Calculated properties

Formula & Symmetry & System & Functional & Electron work function [eV] \\
\hline
orthorhombic VNiSi(0 0 1) surface & Pnma & - & r²SCAN & 4.19 \\
C15 YFe$_2$(2 1 0) surface & - & - & r2SCAN+rVV10 & 3.23 \\
MoPt2-type VPt$_2$(0 0 1) surface & Immm & - & r²SCAN & 5.10 \\
ScAg2Cd & Fm-3m & (331) surface & r²SCAN & 4.00 \\
Hf3Ge2 & P4/mbm & (221) surface & r²SCAN & 4.01 \\
hexagonal Ti$_2$PdN(10-10) surface & P6$_3$/mmc & - & r²SCAN & 4.06 \\
Rh4Al13 & C2/m & (100) surface & r²SCAN & 4.14 \\
orthorhombic ZrIr(0 1 0) surface & Cmcm & - & r²SCAN & 3.84 \\